Calculated properties

We ran ωB97X-D3(BJ) on gaseous In(acac)⁺ (doublet, cation of: (acetylacetonato)indium) and found that its central atom–ligand distance d(In–O) is 2.493 Å and its angle subtended at In by two O atoms is 70 °.
When transition state 1 in the aqueous-phase In–O scission of the In2O3 model cluster In(OH)2(H2O)-OIn(OH)2(H2O) by H3PO4 (3 further explicit waters, etchant at 1 mol/L, a path on which the metal first binds the new group; at this point: In-O forms) is calculated with B3LYP-D4/C-PCM, the length of the In–O bond to the leaving group is 2.151 Å, the magnitude of the imaginary frequency ν‡ is 50 cm⁻¹, the length of the partially formed In-O bond is 2.880 Å and the angle between the forming bond and the leaving-group bond is 75 °.
We ran ωB97X-D3(BJ) on gaseous In(OH)⁻ (doublet, anion of: hydroxoindium) (remark: more diffuse functions might bind the anion more) and found that its In–O separation is 2.099 Å.
We ran ωB97X-D3(BJ) on gaseous InOCl⁻ (doublet, anion of: chlorooxoindium) and found that its In–O separation is 1.952 Å, its In–Cl separation is 2.525 Å and its bond angle ∠(Cl–In–O) is 119 °.